Computed values

PBE+D3(BJ) gives a two-dimensional crystal of BiSbTe3 (180°-twisted bilayer, Te-on-Te stacking) (remark: doubtful) an electron affinity of 4.28 eV.
PET-OMat-S+D3(BJ) (machine-learned potential) predicts that a sheet of WSTe has a formation energy of -0.34 eV/atom.
PBE+D3(BJ) gives zincblende AlP in F-43m, No. 216 a shear modulus (Hill average) of 46.98 GPa, a Young's modulus (Hill average) of 119.8 GPa, an elastic constant C11 of 130.4 GPa, an elastic constant C12 of 67.72 GPa, an elastic constant C44 of 61.63 GPa and a Poisson's ratio (Hill average) of 0.275.
PBE+D3(BJ) predicts that a sheet of BiAsSe2Te (two layers, turned 180°, Te over Se) (remark: doubtful) has an electron affinity of 5.20 eV.
LDA predicts that a sheet of VTe2 has a net magnetic moment of 0.26 μB/atom.
rev-vdW-DF2 gives SnGeSeS in Pm, No. 6 (superlattice with a 2 + 2 repeat) (remark: doubtful) a mean electron effective mass of 0.27 m_e.
SevenNet-0 (machine-learned potential) predicts that BaSrHfSnO6 in R-3m, No. 166 (superlattice with a 2 + 2 repeat) has a shear modulus (Hill average) of 87.92 GPa, a Young's modulus (Hill average) of 220.5 GPa, a Poisson's ratio (Hill average) of 0.254, a longitudinal speed of sound in a polycrystal of 6.120 km/s, a transverse speed of sound in a polycrystal of 3.516 km/s and an elastic Debye temperature of 477.5 K.
PBEsol gives HfGeO4 in Cmmm, No. 65 a formation energy of -2.65 eV/atom.
r2SCAN+D3(BJ) gives SnSTe in P3m1 (remark: doubtful: it includes the strain energy of another functional's geometry) a formation energy of -0.25 eV/atom.
vdW-DF-cx predicts that Ta2CuAgS4 in P3m1, No. 156 (superlattice with a 2 + 2 repeat) has a volume of 16.9 Å³/atom.
PBE+D3 predicts that ordered Al0.5Ga0.5P in P-4m2, No. 115 (superlattice with a 2 + 2 repeat) (remark: doubtful) has a mean electron effective mass of 0.34 m_e.
LDA predicts that a two-dimensional crystal of MoSe2 (bilayer, one layer rotated by 180°, Se at the hollow site) has a theoretical band gap of 1.22 eV.
PBE gives Fe2Co2PdPtNi2 in R3m (2 + 2 superlattice) a density of 10.59 g/cm³, a mean distance to the nearest neighbour of 2.522 Å, a lattice constant a of 2.662 Å, a lattice constant c of 99.39 Å, a mean distance from Pt to its 12 nearest neighbours of 2.674 Å and a mean distance from Pd to its 12 nearest neighbours of 2.662 Å.
PBE+D3(BJ) predicts that Zn4P2IBr in P3m1, No. 156 (superlattice with a 1 + 1 repeat) has a volume of 24.3 Å³/atom.
PET-OMat-S (machine-learned potential) gives MnFeNi in I4mm, No. 107 a formation energy of 0.02 eV/atom.
PBE+U predicts that BiFeO3 in R3c (remark: not the ground state) has a theoretical band gap of 1.00 eV.